At the r²SCAN level, Pd2Pt8Al (Immm) shows a Pd 4d electron count per atom (filled states) of 9.2, a normalized first moment of the occupied Pd 4d projected density of states about E$_{F}$ of -2.78 eV, a Pt 5d electron count per atom (filled states) of 8.9, a normalized first moment of the occupied Pt 5d projected density of states about E$_{F}$ of -3.39 eV, an Al 3p electron count per atom (filled states) of 2.1 and a normalized first moment of the occupied Al 3p projected density of states about E$_{F}$ of -5.20 eV.